hydroxylated bixbyite In₂O₃(111), with 3.4 bridging OH per nm², after replacing 2.3 OH per nm² by Br, reaction OH(surface) + HBr(g) → Br(surface) + H2O(g), 1.78 nm² cell / rev-vdW-DF2//r2SCAN+rVV10 (remark: not checked against measurements) / ΔE_r averaged over coverage from 0 to this value -1.00 eV / ΔE_r averaged over the coverage interval starting at 1.1 nm⁻² and ending at this coverage -0.85 eV
Cl-substituted rutile TiO₂(110) (initially bare, 0.9 O/nm² replaced, 2 Cl per O), reaction O(surface) + 2 HCl(g) → 2 Cl(surface) + H2O(g), 1.15 nm² cell / r2SCAN+rVV10 (remark: not checked against measurements; a rebuilt layer, which a real surface needn't reach; sensitive to the slab's thickness) / ΔE_r averaged over coverage from 0 to this value -1.35 eV
rearranged F-bearing amorphous Al₂O₃ surface in which 1.8 O atoms per nm² have each been replaced by 2 F, reaction O(surface) + 2 HF(g) → 2 F(surface) + H2O(g), 1.11 nm² cell / rev-vdW-DF2//r2SCAN+rVV10 (remark: not checked against measurements; a rebuilt layer, which a real surface needn't reach; one patch of a glass that a learned potential made) / ΔE_r averaged over coverage from 0 to this value -1.38 eV / ΔE_r averaged over the coverage interval starting at 0.9 nm⁻² and ending at this coverage -1.40 eV
a-HfO₂ surface after ligand exchange of 1.7 OH/nm² by Cl, starting from 6.7 OH/nm², reaction OH(surface) + 1/2 Cl2(g) → Cl(surface) + 1/2 O2(g) + 1/2 H2(g), 1.20 nm² cell / r2SCAN+rVV10 (remark: not checked against measurements; a rebuilt layer, which a real surface needn't reach; one patch of a glass that a learned potential made) / ΔE_r averaged over coverage from 0 to this value 0.99 eV
initially bare Cu(110), after adsorbing 5.6 Br per nm², reaction 1/2 Br2(g) → Br(surface), 0.72 nm² cell / RPBE//r2SCAN+rVV10 (remark: r2SCAN+rVV10 missed its lab check) / ΔE_r averaged over coverage from 0 to this value -1.62 eV / ΔE_r averaged over the coverage interval starting at 2.8 nm⁻² and ending at this coverage -1.61 eV
fluorinated monoclinic-phase ZrO₂(001), 7.5 bridging F per nm², after adsorbing 0.9 HF per nm², reaction HF(g) → HF(surface, split or whole), 1.07 nm² cell / rev-vdW-DF2//r2SCAN+rVV10 (remark: not checked against measurements) / ΔE_r averaged over coverage from 0 to this value -1.31 eV
initially bare Si(100), with buckled dimers (p(2×2)), after adsorbing 5.1 HF per nm², reaction HF(g) → HF(surface, split or whole), 1.18 nm² cell / (RPA+rSE)@PBEsol//r2SCAN+rVV10 (remark: r2SCAN+rVV10 missed its lab check on metals; a rebuilt layer, which a real surface needn't reach) / ΔE_r averaged over coverage from 0 to this value -2.75 eV
hydrogen-terminated (100) surface of Si₀.₅Ge₀.₅ in the 2×1 reconstruction, each dimer atom singly capped, following adsorption of 19.6 oxygen atoms per square nanometer, reaction 1/2 O2(g) → O(surface), 1.23 nm² cell / HSE06//r2SCAN+rVV10 (remark: r2SCAN+rVV10 missed its lab check on metals; a rebuilt layer, which a real surface needn't reach; one random arrangement of the alloy) / ΔE_r averaged over coverage from 0 to this value -3.58 eV / ΔE_r averaged over the coverage interval starting at 13.1 nm⁻² and ending at this coverage -3.35 eV
Ir(111), with a quarter layer of O in fcc hollows (2×2), after adsorbing 15.7 Cl per nm², reaction HCl(g) → Cl(surface) + 1/2 H2(g), 1.02 nm² cell / r2SCAN+rVV10 (remark: this method missed its lab check; a rebuilt layer, which a real surface needn't reach) / ΔE_r averaged over coverage from 0 to this value 0.00 eV
single-layer MoS₂ sheet with 11.5 sulfur atoms removed per square nanometer and 2 O put in place of each, reaction S(surface) + O2(g) → 2 O(surface) + 1/2 S2(g), 1.40 nm² cell / r2SCAN+rVV10 (remark: not checked against measurements; a rebuilt layer, which a real surface needn't reach) / ΔE_r averaged over coverage from 0 to this value -1.95 eV
rearranged form of bare β-Si3N4(0001), after replacing 2 N by 3 O at 0.7 places per nm², reaction 2 N(surface) + 3/2 O2(g) → 3 O(surface) + N2(g), 1.50 nm² cell / rev-vdW-DF2//r2SCAN+rVV10 (remark: not checked against measurements; its edge-sharing tetrahedra may be unusually reactive) / ΔE_r averaged over coverage from 0 to this value -9.95 eV
clean Mo(110) surface after uptake of 3.6 F atoms/nm², reaction HF(g) → F(surface) + 1/2 H2(g), 0.84 nm² cell / r2SCAN+rVV10 (remark: this method missed its lab check) / ΔE_r averaged over coverage from 0 to this value -1.55 eV